Calculated properties

formula & symmetry & theory & mean distance between the barium site and the 20 closest atoms [Å] \\
\hline
monoclinic Ba-Mg-Ag-Au compound BaMgAg$_2$Au$_3$ & C2 & r2SCAN & 3.579 \\